NiMoO4 (R-3), (0001) surface by HSE06, as a correction to r2SCAN+U+rVV10 -> ionization energy (HSE06) 9.53 eV, electron affinity χ of the lowest-energy surface calculated with HSE06 5.42 eV
YTlSe₂ (I4/mcm), (110) facet by HSE06, as a correction to r2SCAN+rVV10 (remark: the crystal distorts in a learned potential) -> ionization energy (HSE06) 4.73 eV, electron affinity χ of the lowest-energy surface calculated with HSE06 3.56 eV
TiBiLiO₄ (P2₁/c), (100) facet, against: CdTe by HSE06, as a correction to r2SCAN+rVV10 -> ionization energy (HSE06) 5.09 eV, HSE06 electron affinity 1.50 eV
Cs2Cu2TiGeO6 (Cm), (001) surface by HSE06, as a correction to r2SCAN+rVV10 (remark: a learned potential puts a cut that couldn't be used 0.14 J/m² lower) -> ionization energy (HSE06) 5.20 eV, electron affinity χ of the lowest-energy surface calculated with HSE06 1.69 eV
CdRa₂O₃ (C2/c), (101̄) facet by HSE06, as a correction to r2SCAN+rVV10 (remark: about 0.6 eV less on a face of like energy) -> ionization energy (HSE06) 4.11 eV, electron affinity χ of the lowest-energy surface calculated with HSE06 1.14 eV
RhSmO₃ (P2₁/m), (100) facet by HSE06, as a correction to r2SCAN+rVV10 (remark: about 1.7 eV less on a face of like energy; 4f levels left out) -> ionization energy (HSE06) 5.49 eV, electron affinity χ of the lowest-energy surface calculated with HSE06 2.93 eV
SiBAsO₆ (C2), (100) facet, against: CdTe by HSE06, as a correction to r2SCAN+rVV10 -> ionization energy (HSE06) 10.78 eV, HSE06 electron affinity 4.30 eV
Bi₅LaO₉ (Cm), (010) facet by HSE06, as a correction to r2SCAN+rVV10 (remark: a learned potential puts a cut that couldn't be used 0.21 J/m² lower; the crystal distorts in a learned potential) -> ionization energy (HSE06) 5.00 eV, electron affinity χ of the lowest-energy surface calculated with HSE06 2.87 eV